Formula  Space group  lab value  Theory  Result
strontium dialuminate  C2/c, no. 15  SrAl4O7 (C2/c): optical gap 5.11 eV (powder, doped with 15% Dy3+, combustion synthesis, UV absorption)  G₀W₀@r2SCAN  calculated Eg^G₀W₀ 7.01 eV
FeB31N32  Imm2, no. 44  -  vdW-DF3-opt2  mean atomic volume 9.0 Å3/atom